Q: What does EAM (force field) give for intermetallic Co₆PdNi in Pm?
A: The lowest optical phonon frequency at Γ (imaginary shown as negative) is 75.43 cm-1.

Task: estimate the SevenNet-l3i5 (machine-learned potential) result for Li₂NbSbO₆ in R3̄ (in the unit cell of Li₂NbBiO₆).
Answer: lowest optical phonon frequency at Γ (imaginary shown as negative) 139.9 cm-1

Task: estimate the PET-OMat-S (machine-learned potential) result for Pb₂SnS₂Te in Immm.
Answer: lowest optical phonon frequency at Γ (imaginary shown as negative) -59.07 cm-1

Q: What does PET-OMat-S (machine-learned potential) give for Cd₅S₂Se₂Te in I4̄m2?
A: The lowest optical phonon frequency at Γ (imaginary shown as negative) is 31.31 cm-1.

Task: estimate the PBEsol result for Ga2PAs in P3m1 (-3% biaxial strain in the (10-10) plane, other dimensions held).
Answer: lowest optical phonon frequency at Γ (imaginary shown as negative) 52.79 cm-1

Task: estimate the PBEsol result for the barium zirconium titanium oxide Ba₂ZrTiO₆ in P4mm (under biaxial strain of +3% in the (001) plane).
Answer: lowest optical phonon frequency at Γ (imaginary shown as negative) -119.9 cm-1, mean electronic dielectric constant ε∞ 5.420 and directionally averaged long-wavelength refractive index 2.328

Q: What does PBEsol give for the barium lead hafnium oxide BaPbHf₂O₆ in P4/mmm (-4.5% biaxial (001) strain at constant perpendicular cell length)?
A: The lowest optical phonon frequency at Γ (imaginary shown as negative) is -118.0 cm-1.

Task: estimate the PBEsol result for the indium aluminum oxide InAlO₃ in Imma.
Answer: lowest optical phonon frequency at Γ (imaginary shown as negative) 15.78 cm-1